DFT results

InPtSi4P3 (space group P1, No. 1) was studied in PBEsol, where its magnetization M equals 0.00 μB/atom.
Dy2O3 (space group P42/nmc) was studied in r2SCAN (remark: 4f moments left out), where its magnetization M equals 0.00 μB/atom.
Within HSE06, Ba2CaB2N4 (space group R-3m) is found to have a magnetization M of 0.00 μB/atom.
Within r2SCAN, Ni8PdPt3Ir4O32 (space group Pmm2) is found to have a magnetization M of 0.00 μB/atom.
Within r2SCAN+rVV10, MgGe3Se6 (space group R3, No. 146) is found to have a magnetization M of 0.00 μB/atom.
Within r2SCAN+U+rVV10, Mg14CuCaO16 (space group Pmmm, No. 47) is found to have a magnetization M of 0.00 μB/atom.
Within r2SCAN, Ga2Ba3O6 (space group I4/mmm, No. 139) is found to have a magnetization M of 0.00 μB/atom.
Within r2SCANh, In7Cd15Cu8CaBS32 (space group P1, No. 1) is found to have a magnetization M of 0.00 μB/atom.